Calculated properties

SiOₓ glass (x = 1.75, simulated as Si40O70), reaction Si-O + HCl → Si-Cl + H-O of one molecule with one Si-O bond, at one 1.64 Å bond picked for a low product, with the attacked Si bonded to 3 O and 1 Si, and the leaving O to 2 Si at an angle of 139° to the bond, before the molecule comes | r2SCAN+rVV10 (remark: the glass is a bond-switching model) | Bader atomic charge Q of the attacked silicon centre: 2.63 e | AIM charge on the departing oxygen atom: -1.63 e
La2Si2O7 in non-crystalline form, reaction Si-O + H2 → Si-H + H-O of one molecule with one Si-O bond, at one 1.63 Å bond picked for a low transition state, with the attacked Si bonded to 4 O, and the leaving O to 1 Si and 2 La at angles of 99° and 124° to the bond, with the molecule beside it, before it reacts | r2SCAN+rVV10 (remark: a learned potential made the glass; other bonds change too) | Bader atomic charge Q of the attacked silicon centre: 3.20 e | AIM charge on the departing oxygen atom: -1.54 e | Bader charge q of the attacking H from the incoming molecule: -0.11 e | net atomic charge of the transferred H from Bader analysis: 0.09 e
amorphous carbon-doped silicon oxide (SiCOH) with a methyl/Si molar ratio of one third (represented by Si30C10O55H30), reaction Si-CH3 + HBr → Si-Br + CH4 of one molecule with one Si-CH3 bond, at one 1.83 Å bond picked as typical, with the attacked Si bonded to 3 O and 1 C, and the leaving C to 3 H and 1 Si at angles of 110°, 111° and 111° to the bond, before the molecule comes | r2SCAN+rVV10 (remark: the glass is a bond-switching model) | Bader atomic charge Q of the attacked silicon centre: 3.15 e | AIM charge on the departing carbon atom: -0.80 e
fluorinated silica glass (SiOF) at 7 at.% F (simulated as Si36F8O68), reaction Si-F + H2S → Si-SH + HF of one molecule with one Si-F bond, at one 1.58 Å bond picked as typical, with the attacked Si bonded to F at 1.58, O at 1.61, O at 1.61 and O at 1.61 Å, and the leaving F to 1 Si, at the transition state | r2SCAN+rVV10 (remark: the glass is a bond-switching model) | Bader atomic charge Q of the attacked silicon centre: 3.16 e | AIM charge on the departing fluorine atom: -0.78 e | Bader charge of the molecule-derived S: -0.39 e | net atomic charge of the transferred H from Bader analysis: 0.42 e
CH2-bridged OSG (SiCOH) with CH2 at 25% of the bridging sites (modeled as Si32C16O48H32), reaction Si-O + CH3OH → Si-OCH3 + H-O of one molecule with one Si-O bond, at one 1.63 Å bond picked for a low transition state, with the attacked Si bonded to 4 O, and the leaving O to 2 Si at an angle of 134° to the bond, with the molecule beside it, before it reacts | r2SCAN+rVV10 (remark: the glass is a bond-switching model) | Bader atomic charge Q of the attacked silicon centre: 3.27 e | AIM charge on the departing oxygen atom: -1.64 e | Bader charge of the molecule-derived O: -1.18 e | net atomic charge of the transferred H from Bader analysis: 0.61 e
amorphous hydrogenated silicon with 10 at.% hydrogen content (simulated as H12Si108), reaction Si-Si + HBr → Si-Br + H-Si of one molecule with one Si-Si bond, at one 2.35 Å bond picked as typical, with the attacked Si bonded to 4 Si, and the leaving Si to 4 Si at angles of 98°, 100° and 102° to the bond, before the molecule comes | r2SCAN+rVV10 (remark: a learned potential made the glass) | Bader atomic charge Q of the attacked silicon centre: 0.03 e | AIM charge on the departing silicon atom: 0.05 e
Si4O5N2 in non-crystalline form, reaction Si-O + HCl → Si-Cl + H-O of one molecule with one Si-O bond, at one 1.61 Å bond picked as typical, with the attacked Si bonded to 2 O and 2 N, and the leaving O to 2 Si at an angle of 167° to the bond, before the molecule comes | r2SCAN+rVV10 (remark: a learned potential made the glass) | Bader atomic charge Q of the attacked silicon centre: 3.19 e | AIM charge on the departing oxygen atom: -1.66 e
SiO2 (amorphous, ordinary density, from bond switching), reaction Si-O + H2 → Si-H + H-O of one molecule with one Si-O bond, at one 1.6 Å bond picked as typical, with the attacked Si bonded to 4 O, and the leaving O to 2 Si at an angle of 147° to the bond, before the molecule comes | r2SCAN+rVV10 (remark: the glass is a bond-switching model) | Bader atomic charge Q of the attacked silicon centre: 3.27 e | AIM charge on the departing oxygen atom: -1.63 e
HfSiO4 in non-crystalline form, reaction Si-O + CH3OH → Si-OCH3 + H-O of one molecule with one Si-O bond, at one 1.6 Å bond picked for a low transition state, with the attacked Si bonded to 4 O, and the leaving O to 2 Si at an angle of 130° to the bond, in the product | r2SCAN+rVV10 (remark: a learned potential made the glass; the molecule splits at another bond first; the attacked bond doesn't fully break) | Bader atomic charge Q of the attacked silicon centre: 3.26 e | AIM charge on the departing oxygen atom: -1.53 e | Bader charge of the molecule-derived O: -1.40 e | net atomic charge of the transferred H from Bader analysis: 0.67 e
amorphous SiC:H with a hydrogen content of 42 at.% (simulation cell Si40C44H60), reaction Si-C + HBr → Si-Br + H-C of one molecule with one Si-C bond, at one 1.89 Å bond picked for a low product, with the attacked Si bonded to 4 C, and the leaving C to 1 H and 3 Si at angles of 84°, 113° and 116° to the bond, at the transition state | r2SCAN+rVV10 (remark: the glass is a bond-switching model) | Bader atomic charge Q of the attacked silicon centre: 2.75 e | AIM charge on the departing carbon atom: -1.81 e | Bader charge of the molecule-derived Br: -0.55 e | net atomic charge of the transferred H from Bader analysis: 0.21 e
Si40O40N18C10H14 model of amorphous SiOCN with 11 at.% hydrogen, reaction Si-O + CH3OH → Si-OCH3 + H-O of one molecule with one Si-O bond, at one 1.6 Å bond picked as typical, with the attacked Si bonded to 3 O and 1 C, and the leaving O to 2 Si at an angle of 120° to the bond, with the molecule beside it, before it reacts | r2SCAN+rVV10 (remark: the glass is a bond-switching model) | Bader atomic charge Q of the attacked silicon centre: 3.14 e | AIM charge on the departing oxygen atom: -1.64 e | Bader charge of the molecule-derived O: -1.18 e | net atomic charge of the transferred H from Bader analysis: 0.62 e
a-SiCN:H with 21 at.% H (modeled as Si46N32C26H28), reaction Si-C + H2 → Si-H + H-C of one molecule with one Si-C bond, at one 2.03 Å bond picked for a low transition state, with the attacked Si bonded to 2 N and 2 C, and the leaving C to 4 Si at angles of 112°, 121° and 131° to the bond, in the product | r2SCAN+rVV10 (remark: the glass is a bond-switching model) | Bader atomic charge Q of the attacked silicon centre: 2.89 e | AIM charge on the departing carbon atom: -1.98 e | Bader charge q of the attacking H from the incoming molecule: -0.66 e | net atomic charge of the transferred H from Bader analysis: -0.02 e